* Cl at an interstitial site in amorphous In-Zn oxide (In:Zn = 5:1 at. ratio), mean value over the sites: DD-PBE0 + transition-state theory with r2SCAN prefactors (remark: a learned potential made the glass; not checked against measurements; a lower hop is often missed; one hop doesn't show how mobile it is) log10 of the lowest-barrier hop's rate per second (charge -1, Cl moves to another place, at 100 °C) -4.5, log10 of the lowest-barrier hop's rate per second (charge -1, Cl moves to another place, at 250 °C) 0.4, log10 of the lowest-barrier hop's rate per second (charge -1, Cl moves to another place, at 400 °C) 3.2
* interstitial H in amorphous In-Sn-Zn oxide (In:Sn:Zn = 4:1:1), mean over sites: HSE06 + transition-state theory with r2SCAN prefactors (remark: a learned potential made the glass; not checked against measurements; leaves out hops that are too fast for the theory, which lowers the mean) log10 of the lowest-barrier hop's rate per second (charge +1, the proton moves to another O, at 400 °C) 9.1
* vacant O site in amorphous In–W–Zn oxide (In:W:Zn = 3:1:2), mean value over the sites: DD-PBE0 + transition-state theory with r2SCAN prefactors (remark: a learned potential made the glass; not checked against measurements) log10 of the lowest-barrier hop's rate per second (charge +2, the vacancy moves, at 100 °C) 4.8, log10 of the lowest-barrier hop's rate per second (charge +2, the vacancy moves, at 250 °C) 7.2, log10 of the lowest-barrier hop's rate per second (charge +2, the vacancy moves, at 400 °C) 8.5
* Cl on O's site in amorphous In-Ga-Zn oxide (In:Ga:Zn = 5:1:3), mean over sites: r2SCAN + transition-state theory (remark: a learned potential made the glass; not checked against measurements; a lower hop is often missed; one hop doesn't show how mobile it is) log10 of the lowest-barrier hop's rate per second (charge +1, Cl moves to another place, at 100 °C) -4.3, log10 of the lowest-barrier hop's rate per second (charge +1, Cl moves to another place, at 250 °C) 0.6, log10 of the lowest-barrier hop's rate per second (charge +1, Cl moves to another place, at 400 °C) 3.3
* single hydrogen atom at an oxygen vacancy site in amorphous In-Ga-Sn oxide, cation ratio In:Ga:Sn = 4:1:1, mean value over the sites: HISS + transition-state theory with r2SCAN prefactors (remark: a learned potential made the glass; not checked against measurements; in r2SCAN it would probably ionise first at some sites) log10 of the lowest-barrier hop's rate per second (charge +1, H moves among the metals, at 100 °C) -13.4, log10 of the lowest-barrier hop's rate per second (charge +1, H moves among the metals, at 250 °C) -5.8, log10 of the lowest-barrier hop's rate per second (charge +1, H moves among the metals, at 400 °C) -1.5
* an interstitial N2 molecule in amorphous InGaZnO4 of low density (5.53 g/cm³), mean over sites beside voids: r2SCAN + transition-state theory (remark: a learned potential made the glass; not checked against measurements; a lower hop is often missed; one hop doesn't show how mobile it is) log10 of the lowest-barrier hop's rate per second (charge 0, N2 moves to another place, at 100 °C) -11.9, log10 of the lowest-barrier hop's rate per second (charge 0, N2 moves to another place, at 250 °C) -5.3, log10 of the lowest-barrier hop's rate per second (charge 0, N2 moves to another place, at 400 °C) -1.7
* oxygen interstitial (O_i) in a-In-Ga-Zn-O with In:Ga:Zn = 2:1:1, mean value over the sites: r2SCAN + transition-state theory (remark: a learned potential made the glass; not checked against measurements; it may sooner change its charge at most sites; a lower hop is often missed; leaves out hops that are too fast for the theory, which lowers the mean) log10 of the lowest-barrier hop's rate per second (charge -2, the spare oxide ion moves on, at 400 °C) 5.9
* hydrogen interstitial (H_i) in a-In-Si-Zn-O with In:Si:Zn = 3:1:2, mean value over the sites: HSE06 (relaxed in HSE06) + transition-state theory with r2SCAN prefactors (remark: a learned potential made the glass; not checked against measurements; in r2SCAN it would probably ionise first at some sites) log10 of the lowest-barrier hop's rate per second (charge -1, H moves among the metals, at 100 °C) 1.8, log10 of the lowest-barrier hop's rate per second (charge -1, H moves among the metals, at 250 °C) 5.0, log10 of the lowest-barrier hop's rate per second (charge -1, H moves among the metals, at 400 °C) 6.8